Formula; Symmetry; Method; Result
CoMn2Ti2S8; C2/m; r2SCAN; "plasma energy 1.80 eV; root-mean-square Fermi velocity 3.02 ×10⁵ m/s; bulk resistivity × electron mean free path 50.0 ×10⁻¹⁶ Ω m²; lowest Drude plasma frequency 1.27 eV; ωp,max 2.46 eV; ρλ product along the best axis 28.8 ×10⁻¹⁶ Ω m²"
PrNi2Sn2; I4/mmm; r2SCAN; "plasma energy 4.69 eV; root-mean-square Fermi velocity 5.08 ×10⁵ m/s; bulk resistivity × electron mean free path 12.4 ×10⁻¹⁶ Ω m²; lowest Drude plasma frequency 4.40 eV; ωp,max 5.23 eV; ρλ product along the best axis 10.7 ×10⁻¹⁶ Ω m²"
monoclinic Mg₅Ni; C2/m; r2SCAN; "plasma energy 5.37 eV; root-mean-square Fermi velocity 7.98 ×10⁵ m/s; bulk resistivity × electron mean free path 14.4 ×10⁻¹⁶ Ω m²; lowest Drude plasma frequency 5.22 eV; ωp,max 5.64 eV; ρλ product along the best axis 14.0 ×10⁻¹⁶ Ω m²"
ZrTe; P-6m2; r2SCAN; "plasma energy 1.02 eV; root-mean-square Fermi velocity 2.76 ×10⁵ m/s; bulk resistivity × electron mean free path 156 ×10⁻¹⁶ Ω m²; lowest Drude plasma frequency 0.93 eV; ωp,max 1.18 eV; ρλ product along the best axis 129 ×10⁻¹⁶ Ω m²"
orthorhombic Y₂Ni; Pnma; r2SCAN; "plasma energy 2.53 eV; root-mean-square Fermi velocity 2.33 ×10⁵ m/s; bulk resistivity × electron mean free path 19.7 ×10⁻¹⁶ Ω m²; lowest Drude plasma frequency 1.84 eV; ωp,max 3.25 eV; ρλ product along the best axis 12.6 ×10⁻¹⁶ Ω m²"
Cu7Ag; Cmmm; r2SCAN; "plasma energy 8.39 eV; root-mean-square Fermi velocity 10.8 ×10⁵ m/s; bulk resistivity × electron mean free path 7.76 ×10⁻¹⁶ Ω m²; lowest Drude plasma frequency 8.25 eV; ωp,max 8.47 eV; ρλ product along the best axis 7.46 ×10⁻¹⁶ Ω m²"
orthorhombic La₂Zn₃Ge₄; Cmce; r2SCAN; "plasma energy 3.86 eV; root-mean-square Fermi velocity 5.62 ×10⁵ m/s; bulk resistivity × electron mean free path 20.2 ×10⁻¹⁶ Ω m²; lowest Drude plasma frequency 2.48 eV; ωp,max 5.25 eV; ρλ product along the best axis 11.7 ×10⁻¹⁶ Ω m²"
monoclinic Ca₄PdAg; C2/c; r2SCAN; "plasma energy 3.04 eV; root-mean-square Fermi velocity 4.45 ×10⁵ m/s; bulk resistivity × electron mean free path 25.1 ×10⁻¹⁶ Ω m²; lowest Drude plasma frequency 2.58 eV; ωp,max 3.59 eV; ρλ product along the best axis 18.8 ×10⁻¹⁶ Ω m²"
cubic V₂WMn; F-43m; r2SCAN; "plasma energy 5.22 eV; root-mean-square Fermi velocity 4.99 ×10⁵ m/s; bulk resistivity × electron mean free path 10.4 ×10⁻¹⁶ Ω m²; transport spin polarization Pt -56 %"
tetragonal LaPdZn₆; P4/mmm; r2SCAN; "plasma energy 4.67 eV; root-mean-square Fermi velocity 5.44 ×10⁵ m/s; bulk resistivity × electron mean free path 13.8 ×10⁻¹⁶ Ω m²; lowest Drude plasma frequency 4.15 eV; ωp,max 4.92 eV; ρλ product along the best axis 12.2 ×10⁻¹⁶ Ω m²"
orthorhombic HfFeB₂; Pnma; r2SCAN; "plasma energy 2.62 eV; root-mean-square Fermi velocity 3.04 ×10⁵ m/s; bulk resistivity × electron mean free path 23.9 ×10⁻¹⁶ Ω m²; lowest Drude plasma frequency 2.53 eV; ωp,max 2.72 eV; ρλ product along the best axis 23.3 ×10⁻¹⁶ Ω m²"
Zr4Ga3; P6/mmm; r2SCAN; "plasma energy 4.10 eV; root-mean-square Fermi velocity 5.97 ×10⁵ m/s; bulk resistivity × electron mean free path 18.8 ×10⁻¹⁶ Ω m²; lowest Drude plasma frequency 3.31 eV; ωp,max 5.33 eV; ρλ product along the best axis 11.9 ×10⁻¹⁶ Ω m²"